First-principles data

compound  case  method  remark  trap energy ET − EV for the +2/0 transition, with respect to the a-Al2O3 valence band [eV]
missing O atom near the interface of amorphous Al2O3 with amorphous SiO2  d = 0.5 Å from interface 1 into a-SiO2, first shell 1 Al / 1 Si  r²SCAN  one site in one model; the same calculation in HSE06 missed its lab check  1.17